Calculated properties

transition-state theory on rev-vdW-DF2//r2SCAN+rVV10 (no better than guessing on published processes) gives the initial uptake of bis(acetylacetonato)dioxomolybdenum after the inhibitor (dimethylamino)trimethylsilane (100 Pa; a layer with a one-molecule gap in each cell wherever it stays) on Mo(110) (bare) against a-Si3N4 terminated by NH2 at 4.3 per nm² and NH at 4.3 per nm² (precursor partial pressure 10 Pa) (remark: this method missed its lab check on sticking probabilities; first steps on ideal surfaces, not a film's selectivity; one patch of a glass that a learned potential made; the slab has a lower form; this approach missed its lab check on selectivity; uptake on Mo(110) may be too high; uptake on Si3N4 may be too low) a log10(R_Mo(110)/R_Si3N4) for uptake at 150 °C of 3.0, a log10(R_Mo(110)/R_Si3N4) for uptake at 250 °C of 3.8 and a log10(R_Mo(110)/R_Si3N4) for uptake at 350 °C of 4.2.